Simulation summary

PBEsol run on SnSi5C2 (space group Amm2) (remark: without LO-TO splitting) finished: highest zone-center phonon frequency = 743 cm⁻¹
PBEsol run on Si₃As₄ (space group Fd3̄m) finished: formation energy = 0.12 eV per atom
vdW-DF2 run on Al₂NP (space group P3m1) finished: volume = 15.9 Å³ per atom
PET-OMat-S (machine-learned potential) run on Ag₄Pb₂S₂Te₃Se (space group P1) finished: formation energy = -0.10 eV per atom
HISS run on AgIrS2 (space group P-3m1) finished: elastic constant C44 = -2.04 GPa
HSE06 run on NbVBr₆ (space group I4/mmm) (remark: doubtful) finished: calculated band gap = 1.12 eV
HSE06 run on TaAgPtZn (space group I4̄m2) (remark: doubtful: it relaxed to a cell whose proportions differ from the given one's by over 8%) finished: volume = 16.0 Å³ per atom
r²SCAN+rVV10 run on HfFe₅ (space group F4̄3m), 2.5 GPa finished: net magnetic moment = 1.94 μB per atom